Computed values

| formula | space group | functional | result |
|---|---|---|---|
| BaRh6As4 | P-6m2 | r²SCAN | average volume per atom 16.2 Å³/atom |
| Sn₂Cu₂Mg₂Sr | R3̄m | r²SCAN | Vzz(Sr) -0.38 ×10²¹ V/m²; strontium electric field gradient (EFG) asymmetry parameter 0.00; magnitude of the Sr quadrupole coupling constant 2.81 MHz; highest-frequency Sr NQR line 0.468 MHz; Vzz(Mg) 0.57 ×10²¹ V/m²; magnesium electric field gradient (EFG) asymmetry parameter 0.00 |
| AuBa₄Se₃ | Pm3̄m | r²SCAN+rVV10 | unscreened Drude ħω_p 1.87 eV; ħω of the lowest plasmon 0.89 eV; photon-energy span of the clear window above the plasmon 1.83 eV; total solar absorptance of an opaque surface 79 %; visible light transmittance of a 10 nm film 88 %; interband ε2 averaged over 800–2500 nm 0.11 |
| LaK₃Si₂O₇ | P6₃/mmc | r²SCAN | number of electrons in occupied 3p states per Si atom 0.9; occupied Si 3p band centre relative to the VBM -3.50 eV; number of electrons in occupied 2p states per O atom 5.1; occupied O 2p band centre relative to the VBM -1.95 eV |